r2SCAN predicts that AuBePd (space group P4/mmm) has a volumetric mass density of 13.00 g cm⁻³, an energy relative to competing phases of 49 meV atom⁻¹, an E_coh of 4.10 eV per atom and a density of states at the Fermi level of 0.31 per eV per atom.